| Formula | Space group | System | Functional | Remark | Result |
|---|---|---|---|---|---|
| CrIn₂O₆Sc | R3 | - | hybrid DFT (HSE06) | - | computed VBM–CBM gap 3.53 eV |
| CoGeLaPbSi | Imm2 | - | DFT (PBEsol) | - | DOS within ~0.4 eV of EF 0.412 states/eV per atom; GH 48.51 GPa; E_Hill 123.8 GPa; mixing energy relative to LaCoGe₂Si and LaCoPb₂Si in the I4mm structure 46.74 meV atom⁻¹; Poisson's ratio (Voigt–Reuss–Hill average) 0.276; longitudinal acoustic velocity (polycrystalline average) 4.321 km s⁻¹ |
| SrTaIr2Al | I-4m2 | (100) surface, 8.4 Å film | vdW-DF-cx | - | DOS within ~0.2 eV of EF 0.775 states/eV per atom |
| CaMgCu | P31m | neutral Ca interstitial, 27-atom cell, from the pure elements | hybrid DFT (HSE06) | doubtful: it includes the strain energy of another functional's geometry | defect formation energy 2.80 eV |